crystal  space group  theory  result
CrCo$_2$Zn$_2$  I4/mmm, #139  r2SCAN  bare intraband plasma frequency ħω_p 3.67 eV; minimum unscreened plasma energy over polarizations 1.51 eV; energy of the lowest plasmon mode 14.54 eV; total solar absorptance of an opaque surface 43 %; visible transmittance T$_{vis}$ at a film thickness of 10 nm 13 %; energy width ΔE of the hyperbolic window 0.07 eV
Zr$_6$CuTe$_2$  P-62m, #189  r2SCAN  d$_{NN}$(Zr–Cu) 2.65 Å; d$_{NN}$(Zr–Te) 2.98 Å
Rb$_2$PtPo$_2$  Immm, #71  r2SCAN+rVV10  average electron effective mass 0.38 m_e
C18H14CuN8O8S2  P-1  r2SCAN+rVV10 shifted to the HSE06 gap  photon energy hν at the 1 per micron onset of direct absorption 2.98 eV; calculated optical absorption onset relative to E$_g$ 0.23 eV; photon energy hν at the 10 per micron onset of direct absorption 3.72 eV; optical absorption coefficient for vertical transitions at a wavelength of 589 nm 0.00 per μm; ideal solar cell efficiency η (thickness L = 0.5 μm, direct absorption) 4.5 %